Computed values

r2SCAN meta-GGA predicts that an O atom (bonded to 4 Zn; 3.18 Å from the defect) at an O vacancy with one H 3.9 Å away (charge -1; as H on metal; the missing O was bonded to 1 In and 3 Zn; the metals nearest to the vacant site are Zn at 1.5 Å, Zn at 1.7 Å, Zn at 1.8 Å, Zn at 2.6 Å and Zn at 2.9 Å) in amorphous In-Zn oxide (In:Zn = 1:3) (remark: not checked against measurements; a learned potential made the glass; metals trap two of the electrons, and in HSE06 such forms are almost never as stable as charge +1; without the cell's charged background, about 0.2 eV higher per unit of positive charge; with the core hole its sign may differ) has an initial-state O 1s core-level binding energy shift relative to the O average in the defect-free film of 0.10 eV and an initial-state O 1s core-level shift (CLS) from the same atom's binding energy in the pristine structure of 0.00 eV.

PBEsol ΔSCF on r2SCAN+rVV10 geometries predicts that a surface Pt atom (bonded to H and 9 Pt; 0.1 Å above the adsorbate-free surface's top heavy atom; one of 2 alike) beside reacted dicobalt hexacarbonyl tert-butylacetylene (split into C12H9Co2O6 (on Pt) and H (on Pt)) on clean Pt(111) (areal coverage of 0.94 per square nanometer) (remark: its lab check passed, but had no case like this; other products may be lower) has a Pt 4f7/2 core-level binding energy relative to EF (calibrated against one experimental peak) of 70.88 eV and a ΔBE(Pt 4f7/2) vs. the substrate peak of -0.19 eV.